Computed values

We ran HSE06 on cubic La4Os6O19 (I23, no. 197) and found that its largest absolute integrated magnetization in any Os atomic sphere is 0.71 μB.